{"formula": "Si(111):H (1 H on each outermost Si)", "case": "recoil ejection of Si from the surface, kick along the outward normal to the Si atom, which has 4 Si-Si bonds to the surface and lies 2.26 Å below the highest atom, 1.15 nm² cell at 0 K", "xc": "r2SCAN molecular dynamics", "remark": "this method missed its lab check on differences between elements' cohesive energies", "threshold energy for recoil ejection [eV]": 12.9, "ratio of threshold recoil energy to frozen-atom removal energy": 1.40}
{"formula": "hydrogenated amorphous silicon carbonitride (SiCN:H) with 21% H (modelled as Si46N32C26H28)", "case": "reaction Si-C + HF → Si-F + H-C of one molecule with one Si-C bond, at one 1.91 Å bond picked as typical, with the attacked Si bonded to 2 N and 2 C, and the leaving C to 1 H and 3 Si at angles of 97°, 112° and 127° to the bond, with the molecule beside it, before it reacts", "xc": "r2SCAN+rVV10", "remark": "the glass is a bond-switching model", "Si–C distance (attacked atom to leaving atom) [Å]": 1.90, "d(Si–F) between the attacked atom and the F from the molecule [Å]": 3.88, "separation between the incoming molecule's F and the transferred H [Å]": 0.99, "distance between the leaving C and the transferred H [Å]": 3.54}
{"formula": "interstitial H near the interface of amorphous SiO₂ on amorphous InGaZnO₄ (model 2)", "case": "site in a-InGaZnO₄ at 3.5 Å from interface no. 2, bound to 1 O in the +1 state and to 1 Ga plus 1 In in the -1 state, Fermi energy at the a-InGaZnO₄ valence band edge, vs. H₂ molecules", "xc": "HISS", "remark": "one site in one model; not converged with the cell's size; not checked against measurements", "E^f (q = -1) [eV]": 4.43}
{"formula": "amorphous In-Zn oxide (In:Zn = 1:3)", "case": "O atom (bonded to 1 In and 3 Zn; to 1 In and 2 Zn without the defect; 3.33 Å from the defect) at interstitial H (charge -1; as a hydroxyl; nearest metals Zn at 2.3 Å, Zn at 2.3 Å, Zn at 2.4 Å, Zn at 2.5 Å and Zn at 2.7 Å)", "xc": "LAK on r2SCAN geometries", "remark": "such values missed their lab check; a learned potential made the glass; it may ionize in a larger cell; metals trap two of the electrons, and in HSE06 such forms are almost never as stable as charge +1; includes a lasting rearrangement of the glass", "¹⁷O QCC (C_Q) [MHz]": -3.00}
{"formula": "a-InGaZnO (In:Ga:Zn = 2:1:1)", "case": "O atom (bonded to 1 In and 2 Ga at 1.87 to 2.10 Å), defect-free quenched configuration #1", "xc": "DFT (r2SCAN)", "remark": "such values missed their lab check; a learned potential made the glass", "¹⁷O QCC (C_Q) [MHz]": 4.03, "asymmetry parameter η of the electric field gradient tensor": 0.21}
{"formula": "La-doped wurtzite ZnO with La on 4.17% of cation sites and charge-compensating vacancies on 2.08% of cation sites", "case": "σ = 0, single SQS configuration, Zn₄₅La₂O₄₈", "xc": "DFT (PBEsol)", "remark": "the same calculation in r2SCAN+rVV10 missed its lab check", "high-frequency relative permittivity ε_∞ perpendicular to c": 4.98, "ion-clamped dielectric constant parallel to c": 5.08}
{"formula": "CH₂C(O)CHC(CH₂)O* → CH₂C(O)CHC(CH)O* + H* on Rh(111) already carrying 4.0 × 10¹⁴ N adatoms/cm²", "case": "lateral cell area: 1.01 nm²", "xc": "RPBE//rev-vdW-DF2", "remark": "not checked against measurements", "reaction energy with each species adsorbed separately [eV]": 0.75}
{"formula": "SrSnO₃ perovskite", "case": "(111)-oriented film under -2% biaxial strain, space group P21/c, pseudocubic axes with a ≤ b ≤ c, single domain, 0 K, constant strain", "xc": "r2SCAN+rVV10 with PBEsol's Born charges and ε∞", "remark": "not checked against measurements", "Tr(ε_static)/3": 14.6, "through-thickness static relative permittivity": 15.9, "static dielectric constant along a": 14.6, "static dielectric constant along b": 14.6, "total (ionic + electronic) dielectric constant in the c direction": 14.6}
{"formula": "TiF₄ bound to hydroxylated monoclinic HfO₂(1̄11), areal OH densities: terminal 2.3/nm², bridging 2.3/nm²", "case": "molecularly adsorbed at 0.76 per nm²", "xc": "ωB97M-V//r2SCAN+rVV10", "remark": "not checked against measurements; distant slab atoms move, so it may depend on the cell's size", "electronic adsorption energy ΔE_ads, exothermic negative [eV]": -2.96}
{"formula": "hexagonal YIr₃B₂ (yttrium iridium boride)", "sg": "No. 191", "case": "crystal structure from r2SCAN", "xc": "PBEsol + Boltzmann transport with a constant mean free path", "remark": "not checked against measurements", "relative resistivity change in a transverse magnetic field (orbital effect, averaged over three axes, B times mean free path of 100 T nm) [%]": 1.9, "relative resistivity change in a transverse magnetic field (orbital effect, averaged over three axes, B times mean free path of 1000 T nm) [%]": 45, "longitudinal orbital magnetoresistance Δρ/ρ at Bℓ = 100 T nm, averaged over three axes [%]": 0.83, "longitudinal orbital magnetoresistance Δρ/ρ at Bℓ = 1000 T nm, averaged over three axes [%]": 13}
{"formula": "the asymmetric 60° grain boundary (1 2 0)/(-1 5 0) in C54 TiSi2", "case": "with a the shortest axis and c the longest", "xc": "DFT (r2SCAN)", "excess volume per unit area [Å]": -0.04, "shortest Si-Si contact [Å]": 2.39, "closest Si-Ti approach [Å]": 2.45, "shortest Ti-Ti contact [Å]": 2.80}
{"formula": "gaseous YCl2(OMe)", "case": "name: dichloro(methoxo)yttrium", "xc": "ωB97M-V without VV10//ωB97X-D3(BJ)", "permanent dipole moment (PDM) [D]": 3.14}
{"formula": "the aqueous equilibrium [Ce(OH)3(H2O)4]⁺ ⇌ [Ce(OH)4(H2O)2] + H2O + H⁺", "xc": "ωB97M-V/SMD//B3LYP-D4 with 12 explicit outer waters", "remark": "this method missed its lab check; the method's mean absolute error on like measurements is 1.6 log units", "pKa value at 25 °C": 11.6, "standard free energy of reaction (ΔG°_r, 25 °C) [kJ/mol]": 66.1}
{"formula": "gas-phase reaction Rh(allyl)(C2H4)2 + H2 → RhH(C2H4)2 + propene", "xc": "transition-state theory on PBE0-D3(BJ)", "remark": "not checked against measurements; the saddle lies below the separated products; oxidative addition wasn't searched", "log10 of the rate per molecule in s⁻¹ at a co-reactant partial pressure of 100 Pa and 200 °C": -1.2, "log10 of the rate per molecule in s⁻¹ at a co-reactant partial pressure of 100 Pa and 300 °C": -0.4, "log10 of the rate per molecule in s⁻¹ at a co-reactant partial pressure of 100 Pa and 400 °C": 0.2}
{"formula": "dissociation of adsorbed CH₃C(O)O into adsorbed CH₂C(O)O and H on Cu(111)", "xc": "RPBE//rev-vdW-DF2", "activation barrier relative to the adsorbed reactant [eV]": 2.29}
{"formula": "adsorbed MoF₅ on the Mo–Si-terminated t-MoSi₂(110) surface (t = tetragonal)", "xc": "detailed balance with unit sticking on optB88-vdW//rev-vdW-DF2", "remark": "the same calculation in rev-vdW-DF2 missed its lab check on binding energies", "log10(k_d/s⁻¹) for desorption at 200 °C": -18.5, "log10(k_d/s⁻¹) for desorption at 300 °C": -12.1, "log10(k_d/s⁻¹) for desorption at 400 °C": -7.5}